Within HSE06, the (101) surface of HfTi2Si2 (space group P4/mbm) (10.5 Å film) is found to have a workfunction of 3.68 eV.

the (110) cubic Rh2NiGe surface (space group #225) (film thickness 8.3 Å) was studied in SOGGA, where its workfunction equals 4.86 eV.

the (010) monoclinic WSi3C4 surface (space group #8) (film thickness 7.7 Å) was studied in r2SCAN, where its workfunction equals 4.65 eV.

The (100) surface of NbRu3 (space group I4/mmm) (3.8 Å film) was studied in PBEsol, where its workfunction equals 4.29 eV.

Within r2SCAN, the (010) orthorhombic BaIr2Sn2 surface (space group #70) (film thickness 8.6 Å) is found to have a workfunction of 3.66 eV.

The (100) surface of BaCuSi (space group P4/nmm) (6.2 Å film) was studied in HSE12+SOC (remark: doubtful), where its workfunction equals 2.19 eV.

A (100) thin film of Ti2Al3 (film thickness ~8 Å, {110}-oriented with respect to the parent cubic axes) was studied in HSE06, where its workfunction equals 3.67 eV.

A (10-10) thin film of Ca2Au6Sb (thickness ≈ 11 Å, indices referred to the ordered cell) was studied in r2SCAN, where its workfunction equals 3.85 eV.

The (110) surface of TiIrZn2 (space group F-43m) (10.8 Å film) was studied in PBEsol (remark: doubtful: the cell's symmetry or starting geometry may have kept it from a lower structure), where its workfunction equals 4.49 eV.

Within r2SCAN, a (001) thin film of Ca4Sn2N (~7 Å thick, indexed on the ordered crystal's axes, outermost Ca replaced by Sr) is found to have a workfunction of 2.94 eV.

The (100) surface of SrRuPF (space group P4/nmm) (8.0 Å film) was studied in vdW-DF3-opt1, where its workfunction equals 3.76 eV.

the (10-11) rhombohedral Ta3C2 surface (space group #167) (film thickness 9.0 Å) was studied in TM, where its workfunction equals 3.73 eV.

Within HSE03, the (11-20) rhombohedral Ti4CuAl3 surface (space group #160) (film thickness 7.1 Å) is found to have a workfunction of 3.52 eV.

Within r2SCAN, the (110) cubic Bi2Pd surface (space group #225) (film thickness 14.3 Å) is found to have a workfunction of 4.28 eV.

Within SG4, the (010) monoclinic Zr3Zn4In2 surface (space group #12) (film thickness 8.8 Å) is found to have a workfunction of 4.23 eV.

Within r2SCAN, the (010) monoclinic AuAsTe surface (space group #8) (film thickness 8.0 Å) is found to have a workfunction of 4.60 eV.